Simulation summary

[r2SCAN+rVV10] normal In-O bond near the interface of a-Al2O3 on a-In3GaZn2O8, 3.3 Å into the amorphous In3GaZn2O8 from interface 2, total charge 0, reaction: among the atoms of In-O + HF, a step that breaks Zn-O and O-H and forms Zn-O, Zn-O and O-H (remark: one path at one site in one model; not checked against measurements): formation energy of the initial state from the neutral site and gas-phase HF = -1.04 eV, ΔEFS vs. neutral site + HF(g) = -1.38 eV
[r2SCAN+rVV10] normal Si-O bond near the amorphous SiO2/amorphous InGaZnO4 interface (model 2), 2.1 Å into the amorphous SiO2 from interface 1, total charge 0, reaction: Si-O + HF → Si-F + H-O (remark: one path at one site in one model; may include a change elsewhere in the stack; not checked against measurements): formation energy of the initial state from the neutral site and gas-phase HF = -0.29 eV, relative energy of the transition state (zero: separated neutral site and HF gas molecule) = 1.66 eV, ΔEFS vs. neutral site + HF(g) = 0.87 eV